compound, space group, method, remark, mixing enthalpy with respect to Cm TaNbAs4 and Cm TaNbP4 [meV atom⁻¹]
Nb2Ta2As5P3, "P1, no. 1", HISS, -, 21.97
NbTaAsP3, "P1, no. 1", rev-vdW-DF2, doubtful: it includes the strain energy of another functional's geometry, 9.424
NbTaAs2P2, "P1, no. 1", GAM, -, 41.33